{"formula": "tetragonal Cd2BeSeTe2", "sg": "I-4m2, No. 119", "case": "(100) slab, 8.5 Å slab", "xc": "hybrid DFT (HSE06)", "average nearest-neighbor distance [angstrom]": 2.520, "film thickness t from the outermost nuclear positions [angstrom]": 6.904, "shortest interatomic contact [angstrom]": 2.382}
{"formula": "monoclinic In4Au5Ni", "sg": "C2/m, No. 12", "case": "(110) slab, 11.8 Å slab", "xc": "DFT (r2SCAN)", "average nearest-neighbor distance [angstrom]": 2.677, "film thickness t from the outermost nuclear positions [angstrom]": 10.60, "shortest interatomic contact [angstrom]": 2.607}
{"formula": "Sc2NiIn", "sg": "P4/mmm", "case": "(110) surface, 9.0 Å film", "xc": "DFT (r2SCAN)", "average nearest-neighbor distance [angstrom]": 2.686, "film thickness t from the outermost nuclear positions [angstrom]": 6.955, "shortest interatomic contact [angstrom]": 2.472}
{"formula": "tetragonal In2Ni4Sr", "sg": "I4/mcm, No. 140", "case": "(101) slab, 5.5 Å slab", "xc": "DFT (r2SCAN)", "average nearest-neighbor distance [angstrom]": 2.491, "film thickness t from the outermost nuclear positions [angstrom]": 4.695, "shortest interatomic contact [angstrom]": 2.252}
{"formula": "V2Mo5", "sg": "C2/m", "case": "(100) surface, 9.6 Å film", "xc": "DFT (r2SCAN)", "average nearest-neighbor distance [angstrom]": 2.588, "film thickness t from the outermost nuclear positions [angstrom]": 8.594, "shortest interatomic contact [angstrom]": 2.532}
{"formula": "Ca2PtAu", "sg": "P21/m", "case": "(010) surface, 6.6 Å film", "xc": "DFT (r2SCAN)", "average nearest-neighbor distance [angstrom]": 2.881, "film thickness t from the outermost nuclear positions [angstrom]": 4.356, "shortest interatomic contact [angstrom]": 2.777}
{"formula": "rhombohedral ordered In0.25Al0.75P0.75Sb0.25", "sg": "R3m, No. 160", "case": "(11-20) slab, 6.1 Å slab", "xc": "hybrid DFT (HSE06)", "average nearest-neighbor distance [angstrom]": 2.402, "film thickness t from the outermost nuclear positions [angstrom]": 4.929, "shortest interatomic contact [angstrom]": 2.314}
{"formula": "tetragonal FeNi3", "sg": "P4/mmm, No. 123", "case": "(110) slab, 5.2 Å slab", "xc": "DFT-PBEsol", "average nearest-neighbor distance [angstrom]": 2.422, "film thickness t from the outermost nuclear positions [angstrom]": 3.554, "shortest interatomic contact [angstrom]": 2.409}
{"formula": "tetragonal InHfSc2", "sg": "P4/mmm, No. 123", "case": "(110) slab, 6.9 Å slab", "xc": "DFT (r2SCAN)", "average nearest-neighbor distance [angstrom]": 2.999, "film thickness t from the outermost nuclear positions [angstrom]": 5.073, "shortest interatomic contact [angstrom]": 2.946}
{"formula": "tetragonal FeCrV", "sg": "P4/nmm, No. 129", "case": "(100) slab, 5.7 Å slab", "xc": "DFT-PBEsol", "remark": "doubtful", "average nearest-neighbor distance [angstrom]": 2.343, "film thickness t from the outermost nuclear positions [angstrom]": 4.282, "shortest interatomic contact [angstrom]": 2.305}
{"formula": "orthorhombic AuY", "sg": "Cmcm, No. 63", "case": "(100) slab, 9.2 Å slab", "xc": "DFT (r2SCAN)", "average nearest-neighbor distance [angstrom]": 2.944, "film thickness t from the outermost nuclear positions [angstrom]": 7.300, "shortest interatomic contact [angstrom]": 2.883}
{"formula": "monoclinic HgCu2SiS3Se", "sg": "Cm, No. 8", "case": "(010) slab, 15.5 Å slab", "xc": "hybrid DFT (HSE06)", "average nearest-neighbor distance [angstrom]": 2.241, "film thickness t from the outermost nuclear positions [angstrom]": 15.52, "shortest interatomic contact [angstrom]": 2.060}
{"formula": "trigonal PdCo2La6", "sg": "P-31m, No. 162", "case": "(11-20) slab, 7.0 Å slab", "xc": "DFT (r2SCAN)", "average nearest-neighbor distance [angstrom]": 2.576, "film thickness t from the outermost nuclear positions [angstrom]": 5.148, "shortest interatomic contact [angstrom]": 2.296}
{"formula": "rhombohedral AgPt4", "sg": "R-3m, No. 166", "case": "(10-11) slab, 7.2 Å slab", "xc": "DFT (r2SCAN)", "average nearest-neighbor distance [angstrom]": 2.676, "film thickness t from the outermost nuclear positions [angstrom]": 5.970, "shortest interatomic contact [angstrom]": 2.641}
{"formula": "D019 Co3Mo", "case": "(0001) slab, 8.1 Å slab", "xc": "DFT-PBEsol", "average nearest-neighbor distance [angstrom]": 2.425, "film thickness t from the outermost nuclear positions [angstrom]": 5.994, "shortest interatomic contact [angstrom]": 2.423}
{"formula": "monoclinic Pb3SSeTe", "sg": "C2/m, No. 12", "case": "(100) slab, 13.0 Å slab", "xc": "hybrid DFT (HSE06)", "average nearest-neighbor distance [angstrom]": 2.884, "film thickness t from the outermost nuclear positions [angstrom]": 11.89, "shortest interatomic contact [angstrom]": 2.745}
{"formula": "rhombohedral Ni3Co2", "sg": "R-3m, No. 166", "case": "(0001) slab, 10.0 Å slab", "xc": "DFT (r2SCAN)", "average nearest-neighbor distance [angstrom]": 2.446, "film thickness t from the outermost nuclear positions [angstrom]": 8.064, "shortest interatomic contact [angstrom]": 2.445}
{"formula": "tetragonal Cu2SrAs2", "sg": "P4/nmm, No. 129", "case": "(100) slab, 6.4 Å slab", "xc": "DFT (r2SCAN)", "average nearest-neighbor distance [angstrom]": 2.594, "film thickness t from the outermost nuclear positions [angstrom]": 4.603, "shortest interatomic contact [angstrom]": 2.416}
{"formula": "tetragonal SnCs2Br4I2", "sg": "I4/mmm, No. 139", "case": "(100) slab, 15.9 Å slab", "xc": "hybrid DFT (HSE06)", "average nearest-neighbor distance [angstrom]": 2.956, "film thickness t from the outermost nuclear positions [angstrom]": 15.82, "shortest interatomic contact [angstrom]": 2.605}
{"formula": "Mg3YCu3", "sg": "P63/m", "case": "(0001) surface, 10.9 Å film", "xc": "DFT (r2SCAN)", "average nearest-neighbor distance [angstrom]": 2.644, "film thickness t from the outermost nuclear positions [angstrom]": 9.197, "shortest interatomic contact [angstrom]": 2.557}
{"formula": "tetragonal Co8Mo", "sg": "I4/mmm, No. 139", "case": "(001) slab, 5.2 Å slab", "xc": "DFT-PBEsol", "average nearest-neighbor distance [angstrom]": 2.423, "film thickness t from the outermost nuclear positions [angstrom]": 3.502, "shortest interatomic contact [angstrom]": 2.395}
{"formula": "hexagonal HfBe2", "sg": "P6/mmm, No. 191", "case": "(11-20) slab, 7.5 Å slab", "xc": "DFT (r2SCAN)", "average nearest-neighbor distance [angstrom]": 2.320, "film thickness t from the outermost nuclear positions [angstrom]": 5.581, "shortest interatomic contact [angstrom]": 2.150}
{"formula": "tetragonal Sn3Nb4", "sg": "I4/mmm, No. 139", "case": "(101) slab, 7.0 Å slab", "xc": "DFT (r2SCAN)", "average nearest-neighbor distance [angstrom]": 2.758, "film thickness t from the outermost nuclear positions [angstrom]": 6.255, "shortest interatomic contact [angstrom]": 2.665}
{"formula": "Sr5O4", "sg": "I4/m", "case": "(100) surface, 8.2 Å film", "xc": "DFT (r2SCAN)", "average nearest-neighbor distance [angstrom]": 2.401, "film thickness t from the outermost nuclear positions [angstrom]": 7.294, "shortest interatomic contact [angstrom]": 2.266}